First-principles data

rhombohedral ZnSnS₂ (R3m, No. 160), ultrathin sheet, 1L / rev-vdW-DF2 / cleavage energy E_cl: 0.28 J m-2